First-principles data

| Crystal | Symmetry | Case | Method | WF [eV] |
|---|---|---|---|---|
| ZnMg | Pmmn, No. 59 | (100)-oriented surface, 7.8 Å slab | DFT-PBEsol | 2.8 |